aqueous-phase scission of the germanium–oxygen bond in Ge(OGeH3)2(OH)-OGeH3 (a molecular model for GeO2) by H2O2 (whose oxygen–oxygen bond stays intact), 3 additional explicit water molecules, 1 M etchant, associative mechanism by ωB97M-V/SMD//B3LYP-D4 (remark: this method missed its lab check; in ωB97M-V/SMD it lies below a neighboring minimum, so is no barrier from that side) → Gibbs activation energy ΔG‡ of TS1 measured from the separate reactants (2 H transfers with formation of the Ge-O bond, 25 °C) 66.7 kJ mol⁻¹, Gibbs free energy change from the isolated reactants to the second transition state (hydrogen transfer) at 25 °C 63.3 kJ mol⁻¹
ZnF2 (110) with one ZnF2 unit added, reaction Zn* + 2 F* + 2 PMe3(g) → ZnF2(PMe3)2(g) at the added Zn atom (originally bonded to 5 F), cell area 1.65 nm² by rev-vdW-DF2//r²SCAN+rVV10 (remark: not checked against measurements) → ΔE_rxn per atom removed (overall reaction) 0.04 eV
amorphous mixed oxide of indium, gallium and zinc in the atomic proportions 2:3:1, O atom (bonded to 1 In and 2 Ga; 2.88 Å from the defect) at an O vacancy holding one H (charge -1; as H on metal; the missing O was bonded to 1 In, 1 Ga and 1 Zn; nearest metals In at 1.8 Å, Zn at 2.1 Å, Ga at 2.3 Å, In at 3.2 Å and In at 3.3 Å) by HSE06 on r²SCAN geometries (remark: such values missed their lab check; a learned potential made the glass; it may ionize in a larger cell; metals trap two of the electrons, and in HSE06 such forms are almost never as stable as charge +1; includes a lasting rearrangement of the glass) → ¹⁷O NMR quadrupolar coupling parameter C_Q 3.88 MHz
NiCp(NO) adsorbed on Ni/Si-terminated NiSi(111) precovered with 2.6 H per nm², A = 1.16 nm² by rev-vdW-DF2 → net charge of the adsorbed species by Bader analysis -1.69 e, adsorbate-induced work function change -0.53 eV, highest adsorbate normal-mode frequency (harmonic approximation) 3160 1/cm
reaction MoO2Br2(g) + 9/2 N2H4(g) → MoN(s) + Br2(g) + 7 H2(g) + 4 N2(g) + 2 H2O(g) by optB88-vdW//rev-vdW-DF2 (remark: this method missed its lab check, putting depositions too far uphill) → ΔE_elec of reaction -0.87 eV, reaction free energy ΔG(T = 200 °C, pi = 1 bar for each gas) -7.68 eV, reaction free energy ΔG(T = 300 °C, pi = 1 bar for each gas) -8.72 eV, reaction free energy ΔG(T = 400 °C, pi = 1 bar for each gas) -9.78 eV
Ta2N in P-31m, trigonal, S_i, host N forced off its site and replaced there by S, exposed to 1 bar H2S + 1 bar H2, compound formation suppressed by PBEsol on rescaled r²SCAN geometries (remark: not checked against measurements; the lowest interstitial has a host atom off its site, which may take a high barrier to reach; in the undisturbed crystal it would dissolve less, bind to vacancies more strongly and perhaps move faster) → log10 of the sulfur solubility (atoms per host atom) at 100 °C -39.5, log10 of the sulfur solubility (atoms per host atom) at 400 °C -23.3, log10 of the sulfur solubility (atoms per host atom) at 800 °C -15.6
single Ti adatom on the Pd(100) surface by DFT-PBEsol (remark: the adatom is metastable, as it's lower once it enters or rearranges the surface) → adatom–surface-atom exchange energy -0.436 eV
monoclinic HfO2 in P21/c, Ag on Hf's site, charge +2, spin 1/2, about C1 symmetry, nucleus: O with 3 Hf at 2.06 to 2.11 Å, 2.61 Å from the atom with the most spin by PBEsol on HSE06 geometries → isotropic ¹⁷O hyperfine constant A_iso -9.39 MHz, anisotropic ¹⁷O hyperfine coupling constant b (A∥ = a + 2b) -20.9 MHz, CQ(¹⁷O) -1.51 MHz, integrated spin magnetization in the atom's Voronoi volume 0.135 electrons
gaseous Ru(OH)Cl3 by ωB97M-V//ωB97X-D3(BJ) → ground-state spin multiplicity (2S+1) 1
a parallel bilayer of CdCl2 on GaSe in AbbA AbC stacking, sites lettered from the bottom, anions in capitals, strained to a common lattice by rev-vdW-DF2 (remark: not checked against measurements; sensitive to the choice of valence shells) → stacking energy relative to AbbA BcA 58.36 meV per unit cell, interlayer spacing d (between the facing atomic planes) 3.738 angstrom
wurtzite AlN, Ca_Al–Mg_Al pair, charge +1, spin 3/2, about Cs symmetry, nucleus: Al with 4 N at 1.86 to 1.90 Å, 5.24 Å from the atom with the most spin, mean of 2 alike by PBEsol on HSE06 geometries (remark: a state with opposed spins is lower; the ground state is unsure; the isotropic part lacks core polarization) → a_iso(²⁷Al) -5.95 MHz, ²⁷Al anisotropic hyperfine constant b (A∥ = a + 2b) 0.17 MHz
Ho-substituted polar orthorhombic ZrO2 with Ho on 12.5% of cation sites and 3.12% of the O sites vacant to compensate it, fully relaxed (zero stress), one Zr28Ho4O62 SQS realization, single ferroelectric domain, Voigt axes 1 ∥ long lattice vector and 3 ∥ P counted from fluorite by DFT-HSE06 (remark: not checked against measurements; a more distorted form of the stress-free polar phase is lower) → stress-form piezoelectric constant (e33) -0.78 C/m2, stress-form piezoelectric constant (e31) -0.77 C/m2, stress-form piezoelectric constant (e32) -1.12 C/m2, stress-form piezoelectric constant (e15) -0.05 C/m2, stress-form piezoelectric constant (e24) 0.69 C/m2
InGaZnO4 in P2/m, monoclinic, Ga_Zn–V_In pair, cation-ordered model, 6-fold O-coordinated In site, mean neighbour distance 2.19 Å, spin moment 2 μB at charge +2 and 1 μB at charge +1 by DD-r²SCAN (remark: the same atoms are lower as another defect; such values missed their lab check) → photon energy of vertical emission on electron capture at charge +2, if radiative 1.52 eV, optical ionization energy (vertical) for electron detrapping from charge +1 3.97 eV, vertical luminescence energy for valence-band hole capture, initial defect charge +1 0.11 eV, E_opt (vertical), hole photoionization to the valence band from charge +2 2.56 eV
H-decorated O vacancy near the interface of amorphous SiO2 on amorphous InGaZnO4 (interface model 2), 3.2 angstroms inside the InGaZnO4 (amorphous) from interface 1 by HISS (remark: one site in one model; the defect moves or rebonds away from this site; an unsure charge correction; a lower structure may be missing; includes a wider rearrangement of the stack; not checked against measurements) → binding energy with respect to atomic H (positive = exothermic binding) at EF = EC of amorphous InGaZnO4 2.97 eV
amorphous mixed oxide of indium, gallium and zinc in the atomic proportions 5:1:6, O atom (bonded to 1 In and 3 Zn; 3.72 Å from the defect) at interstitial H (charge +1; as a hydroxyl; nearest metals Zn at 2.4 Å, Zn at 2.4 Å, In at 2.6 Å, Ga at 2.7 Å and In at 2.9 Å) by DFT-r2SCAN (remark: such values missed their lab check; a learned potential made the glass) → ¹⁷O NMR quadrupolar coupling parameter C_Q 1.36 MHz, asymmetry parameter of the nuclear quadrupole interaction 0.72
bare anatase TiO2(101), surface Ti atom (bonded to 5 O, and to I of the adsorbate; 0.8 Å below the adsorbate-free surface's top heavy atom; one of 2 alike) beside intact adsorbed SiH2I2, coverage 0.86 per nm² by r²SCAN on r²SCAN+rVV10 geometries (remark: at best metastable, as a reacted form is lower) → initial-state Bader charge of Ti (no core hole) 2.25 e, QTAIM charge of Ti in the presence of the core hole, including the hole's charge 2.05 e
gaseous CH3GeH2Si(CH3)2CH3 by ωB97X-D3(BJ) → dipole moment 1.19 D
4H-SiC, Al_Si–O_i pair, charge-state-specific ground-state geometry by DFT-r2SCAN (remark: not checked against measurements) → charge-state transition level (0/−1) referenced to the VBM 1.03 eV, pressure coefficient of ε(0/-1) − EV 5 meV/GPa, pressure coefficient of the depth of the (0/-1) charge transition level below the conduction band edge -2 meV/GPa
reactant complex of the gas-phase oxidative addition CuCp + CH3CH2I → Cu(C2H5)CpI, spin multiplicity 1 by r²SCAN-D4//ωB97X-D3(BJ) (remark: not checked against measurements) → enthalpy at 298 K with respect to the infinitely separated reactants -136.6 kJ mol⁻¹
c-BAs, As_B–Be_B pair, charge -1, atom: Be with 4 As at 2.12 to 2.14 Å, part of the defect by r²SCAN ΔSCF (remark: such values missed their lab check, which had only other elements; one k-point can split like atoms by about 0.3 eV; functionals differ on Be's initial-state shifts) → initial-state Be 1s binding-energy shift with respect to the Be_B defect with charge -1 0.24 eV, final-state contribution to the Be 1s core-level shift relative to Be on the B site in charge state -1 -0.01 eV
tetragonal BaTiO3, Bi_Ba by DD-RSH-CAM (remark: the perfect host is probably unstable at 0 K) → dNN(Bi–O) at q = +1 2.22 angstrom, bismuth displacement from the lattice site in the +1 charge state 0.61 angstrom
MgZnSe2 in P-4m2, tetragonal, Si_Se, atomically ordered alloy, growth limit most favourable to defect formation, silicon and selenium chemical potentials of 0 and -1.66 eV, respectively, measured from the elements by r²SCAN+rVV10 with HSE06 band edges (remark: an unsure finite-size correction; not checked against measurements) → defect formation energy ΔHD,q (q = +3, EF = EV) 0.98 eV
diffusion of the interstitial N along the coincidence interface of RuAl(110) with Ti-terminated TiN(111), 13:21 coincidence cell, rotation angle 11.3°, TiN strained by 1.7% and -1.2% by DFT-r2SCAN (remark: this method missed its lab check; an idealized interface) → energy barrier to migration along [001] 2.31 eV, energy barrier to migration along [1-10] 2.31 eV, lowest activation energy for migration along the boundary minus that in the bulk 0.34 eV, migration barrier in the easiest direction minus the bulk's, plus the segregation energy -1.96 eV
bilayer of SnSSe (Se-Sn-S from the bottom) on SnSSe (S-Sn-Se from the bottom) sliding from AbC AcB to AbC BaC stacking, registry given bottom first, anions in caps by r²SCAN+rVV10 (remark: not checked against measurements) → unit-cell parameter frozen at the single-layer value 3.736 angstrom, magnitude of ΔV across a lone SnSSe layer on this lattice 0.301 V, change in the electrostatic potential jump, upper minus lower vacuum -6.0 mV, out-of-plane 2D switchable polarisation (magnitude of ΔPz/2) 0.027 pC/m, binding energy per area between adjacent layers 16.09 meV Å⁻², sliding energy barrier 16.86 meV per unit cell
ZnO in P63mc, wurtzite structure, in biaxial tension in (11-20), equal strains in the plane, free along its normal by DFT-r2SCAN (remark: not checked against measurements) → theoretical biaxial strength at the first true-stress peak 25.0 GPa, biaxial engineering strain at peak stress 13.5 %, σ_ideal/M_biaxial 0.132
rupture of the Si–Si bond in Si(SiH3)2F-SiH3 (a cluster representing silicon) by hydrolysis in aqueous medium with H3PO4 as promoter, 3 additional explicit water molecules, 1 M etchant, associative mechanism by B3LYP-D4/C-PCM (remark: this method missed its lab check) → free energy rise between the two structures that determine the ωB97M-V barrier (25 °C) 127.1 kJ mol⁻¹
reaction AlH(CH3)2* → AlH(CH3)* + CH3* on Al/Sc-terminated Al3Sc(111) precovered with 8.6 Cl per nm², A = 1.16 nm² by harmonic transition-state theory on RPBE//rev-vdW-DF2 → log10 kf(200 °C) in s⁻¹ -4.6, log10 kf(300 °C) in s⁻¹ -1.7, log10 kf(400 °C) in s⁻¹ 0.3
non-crystalline Ga-Zn oxide of metal composition Ga:Zn = 5:1, Zn atom (with a share of the trapped electrons; neighbours O at 1.91, 1.99 and 2.16 Å; nearest metal Ga at 2.34 Å; 2.56 Å from the defect) at interstitial H (charge -1; as a hydroxyl; nearest metals Zn at 2.5 Å, Ga at 2.5 Å, Zn at 2.6 Å, Ga at 2.8 Å and Ga at 3.0 Å) by HSE06 ΔSCF on r²SCAN geometries (remark: not checked against measurements; a learned potential made the glass; metals trap two of the electrons; without the cell's charged background, about 0.2 eV higher per unit of positive charge) → zinc 2p core-level binding energy minus its mean value in the film without defects -0.78 eV
cubic Y2O3, Hf_Y–V_Y pair, charge -1, spin 1/2, on the Y site with 6 O at a mean 2.28 Å and the Y site with 6 O at a mean 2.28 Å, about C1 symmetry, nucleus: Y with 6 O at 2.23 to 2.32 Å, 2.3 Å from the atom with the most spin by PBEsol on HSE06 geometries (remark: this charge is never the stable one) → integrated spin magnetization in the atom's Voronoi volume -0.007 electrons
zinc-blende InP in F-43m, Ta on In's site, in its lowest form at each charge by DFT-HSE06 → variation in defect formation energy with Fermi level at the top of the valence band, charge state +2, isotropic volume change of -1.5% 5 meV, variation in defect formation energy with Fermi level at the top of the valence band, charge state +2, isotropic volume change of +1.5% -4 meV, E_f(ε) − E_f(0) for charge state q = +2 with EF at the VBM, biaxial strain ε = -2% in the (001) plane, most favorable orientation 139 meV, E_f(ε) − E_f(0) for charge state q = +2 with EF at the VBM, biaxial strain ε = +2% in the (001) plane, most favorable orientation 236 meV, formation energy at -1% strain under [110] uniaxial stress relative to the unstrained crystal, charge state +2, energetically most favourable orientation, Fermi level at the valence band maximum 102 meV, formation energy at +1% strain under [110] uniaxial stress relative to the unstrained crystal, charge state +2, energetically most favourable orientation, Fermi level at the valence band maximum 61 meV
the reaction Al(acac)* → Al* + acac* on Al-terminated NiAl(100), acac: acetylacetonate by optB88-vdW//rev-vdW-DF2 (remark: the same calculation in rev-vdW-DF2 missed its lab check; DFT didn't follow the whole path) → forward activation barrier from the adsorbed reactant 0.33 eV
clean Ag(111) single-crystal surface, ordered monolayer of the carboxylic acid C7H6O2 (R-COOH → RCOO* + ½ H2, R = phenyl), 3.97 molecules/nm², 2 per cell by rev-vdW-DF2 (remark: this kind of calculation missed its lab check; such changes were mostly too negative) → ΔΦ -0.57 eV